Calculated properties

Q: What does PBEsol give for orthorhombic BAlIn2N3P (space group Amm2, orthorhombic)?
A: The Hill shear modulus is 74.08 GPa, the polycrystalline Young's modulus (Hill) is 190.1 GPa, the largest normal-mode wavenumber at the simulation cell's Brillouin-zone center is 751.6 cm-1, the mixing energy relative to BAl3N3P and BIn3N3P in the Amm2 structure is 49.36 meV/atom, the isotropic Poisson ratio (VRH) is 0.283 and the empirical-model Hv is 11.19 GPa.

Q: What does PET-OMat-S (machine-learned potential) give for orthorhombic Fe-Co-Ni compound Fe3CoNi (space group Cmcm, orthorhombic)?
A: The Hill shear modulus is 51.61 GPa, the polycrystalline Young's modulus (Hill) is 140.3 GPa, the largest normal-mode wavenumber at the simulation cell's Brillouin-zone center is 299.5 cm-1, the isotropic Poisson ratio (VRH) is 0.359, the polycrystalline P-wave velocity is 5.309 km s⁻¹ and the aggregate shear-wave velocity VS is 2.489 km s⁻¹.

Q: What does SevenNet-l3i5 (machine-learned potential) give for hexagonal rubidium copper selenide RbCuSe (space group P-6m2, hexagonal)?
A: The Hill shear modulus is 17.93 GPa, the polycrystalline Young's modulus (Hill) is 45.88 GPa, the elastic stiffness constant C11 is 86.57 GPa, the elastic stiffness constant C12 is 37.43 GPa, the elastic stiffness constant C13 is 11.56 GPa and the elastic stiffness constant C33 is 44.79 GPa.

Q: What does PBEsol give for tetragonal In3P2As (space group P-4m2, tetragonal)?
A: The Hill shear modulus is 30.26 GPa, the polycrystalline Young's modulus (Hill) is 78.27 GPa, the elastic stiffness constant C11 is 110.4 GPa, the elastic stiffness constant C12 is 29.10 GPa and the elastic stiffness constant C13 is 49.82 GPa.